DFT results

α-GaN, point defect Rh(i), M_tot = 1 μ_B at q = +2, M_tot = 2 μ_B at q = +1 by r2SCAN (remark: such values missed their lab check) → reorganization energy in charge state +2, from the optimized geometry of charge state +1 0.73 eV, Huang–Rhys factor S for relaxation in charge state +2 from the geometry of charge state +1 22, ħΩ (charge +2, +2/+1 configuration coordinate) 28 meV, reorganization energy in charge state +1, from the optimized geometry of charge state +2 0.77 eV, Huang–Rhys factor S for relaxation in charge state +1 from the geometry of charge state +2 25, ħΩ (charge +1, +2/+1 configuration coordinate) 27 meV
surface reaction Mo(C2H5)Br3_ads → MoBr3_ads + C2H5_ads over Mo(110) by harmonic transition-state theory on r2SCAN+rVV10//rev-vdW-DF2 (remark: the same calculation in rev-vdW-DF2 missed its lab check on barriers; a lower path, on which other bonds change too, may exist; no saddle was found on the path; a reactant or product has no intact minimum; further bonds break past the saddle) → base-10 logarithm of the forward reaction rate constant in s⁻¹ at 200 °C 8.5, base-10 logarithm of the forward reaction rate constant in s⁻¹ at 300 °C 9.4, base-10 logarithm of the forward reaction rate constant in s⁻¹ at 400 °C 10.1
gaseous OsF2⁺, sextet, cation of: osmium difluoride by ωB97X-D3(BJ) → vibrational zero-point energy 0.105 eV
reaction 13 AlH(CH3)2(g) + TiF4(g) → Al3Ti(s) + 6 Al(CH3)3(g) + 4 Al(CH3)2F(g) + 13/2 H2(g) by ωB97M-V with measured sublimation enthalpies and rev-vdW-DF2's formation energy of the solid (remark: this method missed its lab check) → ΔH_rxn(298 K) -7.90 eV
Si(100)-(2×1) with one F on each dimer atom and adsorbed HCl, intact molecule, surface coverage 0.85 nm^-2 by RPA+rSE@PBEsol//r2SCAN+rVV10 (remark: not checked against measurements) → Ead (negative values indicate attraction to the surface) -0.24 eV
perovskite phase of GdScO3, (001) layer biaxially strained by -2%, P21/m space group by r2SCAN+rVV10 (remark: not checked against measurements; 4f levels left out) → O character of the VBM 0.95, CBM Sc fraction 0.77, CBM Gd fraction 0.14, CBM O fraction 0.09
clean C54-TiSi2(001) surface, reaction [C6H6N]* + HfCl4 → Cl* + [C6H6N]HfCl3 at a full inhibitor layer of aniline (bound by aniline → C6H6N* + H*; 4.5 per nm²), surface cell area 1.57 nm², p = 10 Pa by transition-state theory on optB88-vdW//r2SCAN+rVV10 (remark: not checked against measurements; from a constrained structure, not a true saddle; the slab has a lower form; with estimated vibrations) → Arrhenius activation energy Ea with the adsorbed state as initial state, T = 250 °C 1.69 eV, log10(k/s⁻¹) from the adsorbed state at 250 °C -3.1, log10 of the fraction of impinging molecules that react at 250 °C -17.1
Re(0001) whose terrace holds 8.6 O atoms per nm², etch step *ReO + *O → ReO2(g) (the Re is an adatom, and takes O from the terrace), 1.05 nm² surface cell by r2SCAN+rVV10 (remark: not checked against measurements; a structure isn't fully relaxed; the open-shell product is less sure) → desorption energy of the product molecule 4.86 eV
gas-phase reaction B(NHtBu)3 → B(NHtBu)2 + NHtBu by PBE0-D3(BJ) (remark: not checked against measurements) → bond dissociation enthalpy (BDE) at 298 K 452.4 kJ mol⁻¹, reaction entropy change at 298 K, 1 bar 221 J/(mol K)
gas-phase reaction HCl + SiH3OSiOSiH3 → SiHCl(OSiH3)2, second reactant: a molecular model of a twofold Si, which is a silylene; surface modeled: silica by PW6B95-D3(BJ)//ωB97X-D3(BJ) (remark: not checked against measurements) → ΔHr(T = 298 K) -242.7 kJ mol⁻¹
SiI2/t-MoSi2(112) (Si-terminated) by detailed balance with unit sticking on RPBE//rev-vdW-DF2 (remark: the same calculation in rev-vdW-DF2 missed its lab check on binding energies; a pose with a barely broken bond is lower; some starts fell apart, so it may be short-lived) → log10 of the rate constant for desorption in s⁻¹ at 200 °C 2.7, log10 of the rate constant for desorption in s⁻¹ at 300 °C 5.2, log10 of the rate constant for desorption in s⁻¹ at 400 °C 7.0
a-InGaZnO (In:Ga:Zn = 5:1:3), O atom (bonded to 4 In; 3.23 Å from the defect) at interstitial H (charge +1; as a hydroxyl; nearest metals In at 2.5 Å, In at 2.7 Å, Zn at 2.8 Å, In at 2.9 Å and In at 3.0 Å) by r2SCAN (remark: not checked against measurements; a learned potential made the glass; without the cell's charged background, about 0.2 eV higher per unit of positive charge; with the core hole its sign may differ) → O 1s binding energy shift in the initial-state approximation, relative to the O mean in the pristine film 0.35 eV, initial-state O 1s core-level binding energy shift relative to the same atom in the defect-free structure 0.10 eV